Simulation summary

crystal  symmetry  case  method  remark  result
YCBr  C2/m  neutral Br-on-C antisite (Br(C)), supercell size: 24 atoms  PBE+D3(BJ)  -  average outward breathing displacement of the defect's nearest neighbours 0.180 Å; maximum host-atom displacement 0.605 Å
LiAg2Cu2Cl5  Cm  -  PBE  doubtful  harmonic mean of the directional hole effective masses 2.692 mₑ
In2Al2GaAs5  C2  -  PBEsol  -  conduction-band effective mass 0.05 mₑ
AlIn  P4/mmm  -  SCAN  -  D(E) averaged from about 0.4 eV below to about 0.4 eV above E_F 0.427 states/eV per atom; orientationally averaged unscreened plasma frequency 12.04 eV; ω_p (basal plane) 11.79 eV; Drude ħω_p (c-axis component) 12.52 eV; ρ_0λ averaged over transport directions 5.716 10⁻¹⁶ Ω m²; resistivity–mean free path product in the basal plane 5.922 10⁻¹⁶ Ω m²
MgZn4O5  I4/mmm  (110) surface plane, film thickness 4.3 Å  PBEsol  -  γ_surf 0.8 J m⁻²
CdZn5O6  P3m1  Al substituting for Zn (site 2 of 5), 1 in 20  r²SCAN  doubtful  substitutional energy -3.2 eV
Li3Zn2SbO6  C2/m  (010) surface, 9.0 Å film  LDA  -  γ_surf 1.2 J m⁻²
Ge3Si3N8  P3  neutral H interstitial, 28-atom cell, from the pure elements  PET-OMat-S (machine-learned potential)  -  formation energy 0.8 eV
dihafnium sulfide  P63/mmc  (10-10) surface plane, film thickness 11.7 Å  PET-OMat-S (machine-learned potential)  -  γ_surf 1.9 J m⁻²
GeSi3O8  P-4  neutral vacancy on the Si sublattice (V(Si)) (site 2 of 2), supercell size: 24 atoms  PBEsol  -  average outward breathing displacement of the defect's nearest neighbours 0.085 Å; maximum host-atom displacement 0.201 Å
MoVS2Se2  P-6m2  neutral vacancy on the vanadium sublattice (v(V)), 24-atom supercell, referenced to the pure elements  PET-OMat-S (machine-learned potential)  doubtful: it includes the strain energy of another functional's geometry  formation energy 5.3 eV
MoW2O9  P-3m1  -  r²SCAN  -  ΔH_f -2.2 eV per atom
YNi2Si2  I4/mmm  (100) surface plane, film thickness 7.8 Å  PBE  doubtful: it includes the strain energy of another functional's geometry  γ_surf 1.8 J m⁻²
HfTi7Si8  Pm  neutral vacancy on the Si sublattice (V(Si)) (site 3 of 8), 32-atom supercell, referenced to the pure elements  MACE-MPA-0 (machine-learned potential)  -  formation energy 2.2 eV
silver arsenide  P63/mmc  (0001) surface plane, film thickness 4.8 Å  r²SCAN  doubtful: it includes the strain energy of another functional's geometry  γ_surf 0.7 J m⁻²
V2CP MAX phase  P63/mmc  -  WC  doubtful: it includes the strain energy of another functional's geometry  ΔH_f -0.8 eV per atom
GeSiO4  Pc  -  PBEsol  -  volume 15 A^3/atom
NdB6  Pm-3m  neutral Nd vacancy, 28-atom cell, B-rich  PBEsol  doubtful: the run may have ended in a false, metastable or unconverged electronic or spin state  formation energy 0.9 eV
SbAsO4  -  two-dimensional (2D) nanosheet  HSE06@PBE  -  valence band maximum below the vacuum level 7.5 eV
thortveitite-type cadmium pyroarsenate  -  (110) surface plane, film thickness 10.9 Å  PBE+D3  doubtful: it includes the strain energy of another functional's geometry  γ_surf 0.5 J m⁻²
Ca2Zn2S3Se  P3m1  (11-20) surface, 10.4 Å film  PBE  -  valence band maximum below the vacuum level 5.0 eV
Sr6SnPbO2  Fm-3m  -  PBE+D3(BJ)  -  volume 27 A^3/atom
Ba3Ti2O7  Fmm2  H at the O position (H(O)) (site 3 of 3), sublattice concentration 1/14  PBEsol  doubtful: the moment doesn't fit the electron count, so bands are partly filled on this k-mesh  net μ_spin per cell 0.622 μB; maximum site-projected spin moment 0.116 μB
silicon-XII  -  (10-11) surface plane, 15.1 Å thick hydrogen-passivated film  LAK  -  valence band maximum below the vacuum level 4.4 eV